With r²SCAN, we obtain for the neutral point defect Te_Rh in KRhTe2 (potassium rhodium telluride) (space group #166) (28-atom cell) a mean outward shift of the defect site's first shell of neighbours of 0.303 Å and a largest shift of a host atom of 0.306 Å.